With LDA+U, we obtain for triclinic Gd3CuO6 [P-1] a net moment of 2.10 μB/atom.

With DFT-HSE06, we obtain for tetragonal Rb2CdF4 [I4/mmm] a theoretical band gap of 5.89 eV.

Calculations on rhombohedral Ba2ScBiO6 [R-3] (+1% biaxial strain in the (0001) plane) with DFT-r2SCAN (remark: doubtful) yield an energy relative to the unstrained cell of 2.225 meV/atom and a mean in-plane stress, positive in tension of 2.697 GPa.

With DFT-HSE06, we obtain for trigonal Mg2Cd4SeTe5 [P3m1] a theoretical smallest direct gap of 1.478 eV.

With SevenNet-0 (machine-learned potential), we obtain for orthorhombic MgScMoO4 [Imma] (remark: doubtful: it relaxed to a cell whose proportions differ from the given one's by over 8%) a bulk modulus of 124 GPa.

Calculations on monoclinic AgSeO3 [P2_1/m] with DFT-HSE06 yield a volume of 12.7 Å³/atom.

Calculations on A15 Nb3Te with DFT-HSE06 yield a volume of 17.9 Å³/atom.

Calculations on IrNiSn4 [P4/mmm] with SevenNet-0 (machine-learned potential) (remark: without LO-TO splitting) yield a top optical phonon of 151 cm-1.

Calculations on rhombohedral Y2Ga2AlAs5 [R3m] with DFT-r2SCAN yield a mean electron mass of 0.09 m_e.

Calculations on rhombohedral CaYAsS [R3m] (on the lattice of CaYPS) with LDA (VWN) (remark: doubtful: the gap is so narrow that the bands may be crossed or inverted) yield a theoretical smallest direct gap of 0.878 eV.

Calculations on monoclinic Cs2KNa3H4F2 [C2] with DFT-HSE06 yield a theoretical band gap of 3.94 eV.

With optB86b-vdW, we obtain for cubic TiCr2 [Fd-3m] (+3% biaxial strain in the (001) plane) a density of states within about 0.2 eV of the Fermi level of 0.604 states/eV per atom, an energy relative to the unstrained cell of 18.31 meV/atom and a mean in-plane stress, positive in tension of 7.136 GPa.

With DFT (LDA), we obtain for cubic K2TiTeO6 [Fm-3m] (remark: doubtful) a hole mass (harmonic mean over directions) of 1.249 m_e.

Calculations on Mg3ZnTi2O8 [R-3m] with SevenNet-l3i5 (machine-learned potential) yield a lowest optical phonon at the zone centre (negative if imaginary) of 127.0 cm⁻¹.

With DFT-r2SCAN, we obtain for monoclinic CdSnZn2Te4 [C2/m] a lattice constant a of 14.07 Å, a lattice constant b of 4.217 Å, a lattice constant c of 7.260 Å, a density of 6.829 g/cm³, a mean distance to the nearest neighbour of 2.916 Å and a β of the conventional cell of 99.99 °.

With DFT-PBEsol, we obtain for rhombohedral Sn2Ge3S2Se3 [R3m] (at 0.5 GPa) (remark: without LO-TO splitting) a top optical phonon of 238 cm-1.